{"compound": "amorphous In-Ga-Zn oxide (In:Ga:Zn = 2:1:1)", "system": "O atom (bonded to 3 In and 1 Ga; to 2 In, 1 Ga and 1 Zn without the defect; 3.77 Å from the defect) at an O vacancy holding two H (charge +2; as one H on metal and a hydroxyl; the missing O was bonded to 1 In, 1 Ga and 1 Zn; nearest metals Ga at 1.8 Å, Zn at 2.1 Å, In at 2.1 Å, Ga at 3.0 Å and Zn at 3.6 Å)", "method": "r2SCAN", "remark": "such values missed their lab check; a learned potential made the glass; includes a lasting rearrangement of the glass", "oxygen-17 quadrupolar coupling C_Q [MHz]": 5.09, "η_Q": 0.54}
{"compound": "a-InGaZnO₄ (low density, 5.53 g/cc)", "system": "Zn atom (bonded to 4 O; 3.75 Å from the defect) at interstitial H (charge -1; as a hydroxyl; nearest metals Ga at 2.6 Å, Ga at 2.7 Å, Zn at 2.8 Å, In at 2.9 Å and In at 3.0 Å)", "method": "LAK on r2SCAN geometries", "remark": "such values missed their lab check; a learned potential made the glass; metals trap two of the electrons, and in HSE06 such forms are almost never as stable as charge +1; includes a lasting rearrangement of the glass", "⁶⁷Zn C_Q [MHz]": 46.0}
{"compound": "the gas-phase ion-pair formation e⁻ + Mo(C4H6)(CO)3 → Mo(CO)3⁻ + 1,3-C4H6⁺ + e⁻", "system": "ligand: butadiene", "method": "B2GP-PLYP-D3(BJ)//ωB97X-D3(BJ)", "remark": "not checked against measurements", "thermochemical threshold at 0 K [eV]": 9.93}
{"compound": "w-AlN", "system": "O_N-Hᵢ complex, in the q = 0 charge state", "method": "r2SCAN", "average Bader charge of 2 Al atoms 1.5 Å from the defect center [e]": 2.42, "average Bader charge of 4 N atoms 2.6 Å from the defect center [e]": -2.38, "average Bader charge of 2 Al atoms 2.6 Å from the defect center [e]": 2.41, "average Bader charge of 2 Al atoms 2.7 Å from the defect center [e]": 2.41, "QTAIM charge of a single N atom 3.2 Å away from the defect centre [e]": -2.40, "QTAIM charge of a single N atom 3.5 Å away from the defect centre [e]": -2.38}